Task: estimate the r2SCAN+U+rVV10 result for Tl2AgMoCl6 (thallium silver molybdenum chloride) [R-3m].
Answer: mean net atomic charge of Tl from Bader analysis 0.80 e, mean net atomic charge of Ag from Bader analysis 0.65 e, mean net atomic charge of Mo from Bader analysis 1.72 e and mean net atomic charge of Cl from Bader analysis -0.66 e

Task: estimate the r²SCAN result for Pd3SbP [P21/c].
Answer: mean net atomic charge of Pd from Bader analysis -0.13 e, mean net atomic charge of Sb from Bader analysis 0.41 e and mean net atomic charge of P from Bader analysis -0.02 e

Q: What does r2SCAN+rVV10 give for ordered Cs0.75Rb0.25Cl [Cmmm]?
A: The mean net atomic charge of Cs from Bader analysis is 0.85 e, the mean net atomic charge of Rb from Bader analysis is 0.86 e and the mean net atomic charge of Cl from Bader analysis is -0.85 e.

Task: estimate the r²SCAN result for the Nb-V-Mo compound Nb4VMo5 [P4/mmm].
Answer: mean net atomic charge of Nb from Bader analysis 0.56 e, mean net atomic charge of V from Bader analysis 0.66 e and mean net atomic charge of Mo from Bader analysis -0.58 e

Q: What does r2SCAN+rVV10 give for LaPuNBr3 [C2/m]?
A: The mean net atomic charge of La from Bader analysis is 1.95 e, the mean net atomic charge of Pu from Bader analysis is 1.80 e, the mean net atomic charge of N from Bader analysis is -1.68 e and the mean net atomic charge of Br from Bader analysis is -0.69 e.

Q: What does r2SCAN+U give for Ti2O2(PO4) [C2/m]?
A: The mean net atomic charge of Ti from Bader analysis is 2.22 e, the mean net atomic charge of P from Bader analysis is 3.91 e and the mean net atomic charge of O from Bader analysis is -1.39 e.

Q: What does r²SCAN give for Li3NbO4 (lithium niobium oxide) [C2/m]?
A: The mean net atomic charge of Li from Bader analysis is 0.90 e, the mean net atomic charge of Nb from Bader analysis is 2.80 e and the mean net atomic charge of O from Bader analysis is -1.38 e.

Q: What does r2SCAN+rVV10 give for Na2SrHgBr6 [R3]?
A: The mean net atomic charge of Na from Bader analysis is 0.87 e, the mean net atomic charge of Sr from Bader analysis is 1.59 e, the mean net atomic charge of Hg from Bader analysis is 0.82 e and the mean net atomic charge of Br from Bader analysis is -0.69 e.

Task: estimate the r²SCAN result for the Nb-Ir-Pt compound Nb14IrPt [Cmmm].
Answer: mean net atomic charge of Nb from Bader analysis 0.25 e, mean net atomic charge of Ir from Bader analysis -1.77 e and mean net atomic charge of Pt from Bader analysis -1.71 e

Task: estimate the r²SCAN result for the Sr-In-Ga compound SrIn2Ga2 [I4/mmm].
Answer: mean net atomic charge of Sr from Bader analysis 1.40 e, mean net atomic charge of In from Bader analysis -0.18 e and mean net atomic charge of Ga from Bader analysis -0.52 e

Q: What does r²SCAN give for AgPb2IrO6 (silver lead iridium oxide) [R3]?
A: The mean net atomic charge of Ag from Bader analysis is 0.76 e, the mean net atomic charge of Pb from Bader analysis is 1.65 e, the mean net atomic charge of Ir from Bader analysis is 2.07 e and the mean net atomic charge of O from Bader analysis is -1.02 e.

Q: What does r²SCAN give for the W-Ni-Sn compound WNi12Sn3 [P4/mmm]?
A: The mean net atomic charge of W from Bader analysis is 0.83 e, the mean net atomic charge of Ni from Bader analysis is -0.20 e and the mean net atomic charge of Sn from Bader analysis is 0.54 e.

Task: estimate the r2SCAN+U result for Co3TeO6 [R3].
Answer: mean net atomic charge of Co from Bader analysis 1.42 e, mean net atomic charge of Te from Bader analysis 3.37 e and mean net atomic charge of O from Bader analysis -1.27 e

Task: estimate the r²SCAN result for ScPd5 [Cmmm].
Answer: mean net atomic charge of Sc from Bader analysis 1.67 e and mean net atomic charge of Pd from Bader analysis -0.33 e

Task: estimate the r²SCAN result for Ti4V2C3S3 [C2/c].
Answer: mean net atomic charge of Ti from Bader analysis 1.66 e, mean net atomic charge of V from Bader analysis 1.43 e, mean net atomic charge of C from Bader analysis -1.93 e and mean net atomic charge of S from Bader analysis -1.23 e

Q: What does r²SCAN give for MgZr4(PO4)6 [Pc]?
A: The mean net atomic charge of Mg from Bader analysis is 1.78 e, the mean net atomic charge of Zr from Bader analysis is 2.82 e, the mean net atomic charge of P from Bader analysis is 3.91 e and the mean net atomic charge of O from Bader analysis is -1.52 e.

Task: estimate the r²SCAN result for the Y-Zn-Sn compound Y2Zn3Sn [Fmmm].
Answer: mean net atomic charge of Y from Bader analysis 1.59 e, mean net atomic charge of Zn from Bader analysis -0.64 e and mean net atomic charge of Sn from Bader analysis -1.26 e

Q: What does r²SCAN give for the Ba-Rh-Ga compound Ba3Rh4Ga4 [I-43m]?
A: The mean net atomic charge of Ba from Bader analysis is 1.18 e, the mean net atomic charge of Rh from Bader analysis is -0.86 e and the mean net atomic charge of Ga from Bader analysis is -0.02 e.

Task: estimate the r²SCAN result for the Sc-Ir-Zn compound Sc3Ir2Zn [P4/mmm].
Answer: mean net atomic charge of Sc from Bader analysis 1.59 e, mean net atomic charge of Ir from Bader analysis -1.83 e and mean net atomic charge of Zn from Bader analysis -1.11 e

Task: estimate the r²SCAN result for the Y-Nb-Rh-Ga compound Y2NbRh5Ga2 [P4/mbm].
Answer: mean net atomic charge of Y from Bader analysis 1.73 e, mean net atomic charge of Nb from Bader analysis 1.35 e, mean net atomic charge of Rh from Bader analysis -1.04 e and mean net atomic charge of Ga from Bader analysis 0.19 e

Q: What does r²SCAN give for the Ca-Pt-Zn compound Ca3Pt2Zn4 [C2/m]?
A: The mean net atomic charge of Ca from Bader analysis is 1.39 e, the mean net atomic charge of Pt from Bader analysis is -1.58 e and the mean net atomic charge of Zn from Bader analysis is -0.25 e.

Q: What does r²SCAN give for Ti3NbNi12 [P4/mmm]?
A: The mean net atomic charge of Ti from Bader analysis is 1.47 e, the mean net atomic charge of Nb from Bader analysis is 1.24 e and the mean net atomic charge of Ni from Bader analysis is -0.47 e.

Q: What does r2SCAN+U+rVV10 give for K2LiCu2Cl6 (potassium lithium copper chloride) [C2/m]?
A: The mean net atomic charge of K from Bader analysis is 0.88 e, the mean net atomic charge of Li from Bader analysis is 0.92 e, the mean net atomic charge of Cu from Bader analysis is 0.74 e and the mean net atomic charge of Cl from Bader analysis is -0.69 e.

Task: estimate the r²SCAN result for the Zr-Ni-Zn compound Zr4NiZn [I422].
Answer: mean net atomic charge of Zr from Bader analysis 0.68 e, mean net atomic charge of Ni from Bader analysis -1.44 e and mean net atomic charge of Zn from Bader analysis -1.27 e